Calculated properties

Si₂CGe (#160), neutral C_Ge defect, biaxial ε_∥ = +0.5%, (0001) plane in the ordered lattice's basis, cell size 28 atoms by PBE => mean outward displacement of first-shell atoms from the defect site -0.315 Å, largest atomic shift in the host crystal 0.324 Å
ZrVF₆ (zirconium vanadium fluoride) (#139), neutral Zr_V defect, 32-atom host supercell by r²SCAN => mean outward displacement of first-shell atoms from the defect site 0.022 Å, largest atomic shift in the host crystal 0.074 Å